Compound & System & Theory & Remark & Result \\
\hline
hydroxylated α-cristobalite SiO2(101) with 4.9 single silanols per nm² & etch step (*NH)2(*O)SiF + H2O(g) → (*NH)(*O)SiF(OH) + *NH2 (H2O breaking the Si-N back bond; NH in place of two of the site's O neighbours), 1.63 nm² cell & r²SCAN+rVV10 & not checked against measurements & E_ads before reaction (negative = bound) -0.66 eV; energy change from the separated reactants to the product -0.14 eV \\
fluorine-passivated Si(100)-2×1 surface with one fluorine atom on each dimer atom & etch step (*Si)2(*SiF)SiF + HF(g) → (*Si)(*SiF)SiF2 + *SiH (HF breaking the Si-Si back bond; biaxially strained by +2%), 1.23 nm² cell & RPBE//r²SCAN+rVV10 & not checked against measurements & adsorption energy E_ads before reaction (negative = exothermic) -0.04 eV; E_rxn (product minus isolated reactants) -0.33 eV \\
(001)-oriented silicon substrate with a clean 2×1 germanium cap three atomic layers thick & reaction Si2H6(g) → Si2H5* + H* (dissociative adsorption) at the two atoms of one dimer (bare Ge and bare Ge), 2.36 nm² cell & r²SCAN+rVV10 & not checked against measurements & E_ads before reaction (negative = bound) -0.55 eV; energy change on going from the separated reactants to the product -1.76 eV \\